According to r2SCAN+rVV10 shifted to the HSE06 gap, Bi5O7I (space group C2/m) has a refractive index in the long-wavelength limit of 2.38, a high-frequency dielectric constant ε_∞ of 5.65, a refractive index n (λ = 589 nm) of 2.49, an optical anisotropy Δn in the long-wavelength limit of 0.098, a birefringence at a wavelength of 589 nm of 0.121 and a V_d of 17. At the r2SCAN shifted to the HSE06 gap level, monoclinic gallium metaphosphate (space group #14) shows a refractive index in the long-wavelength limit of 1.51, a high-frequency dielectric constant ε_∞ of 2.29, a refractive index n (λ = 589 nm) of 1.52, an optical anisotropy Δn in the long-wavelength limit of 0.011, a birefringence at a wavelength of 589 nm of 0.011 and a V_d of 82. According to r2SCAN+U shifted to the HSE06 gap, triclinic CoPuO4(OH)2 (space group #2) has a refractive index in the long-wavelength limit of 2.34, a high-frequency dielectric constant ε_∞ of 5.48, a refractive index n (λ = 589 nm) of 2.54, an optical anisotropy Δn in the long-wavelength limit of 0.416, a birefringence at a wavelength of 589 nm of 0.461 and a V_d of 6.6. According to r2SCAN shifted to the HSE06 gap, monoclinic NaZnUN3 (space group #11) has a refractive index in the long-wavelength limit of 2.58, a high-frequency dielectric constant ε_∞ of 6.66, a refractive index n (λ = 589 nm) of 2.81, an optical anisotropy Δn in the long-wavelength limit of 0.541, a birefringence at a wavelength of 589 nm of 0.710 and an E_onset (direct absorption, α = 1/μm) of 2.61 eV.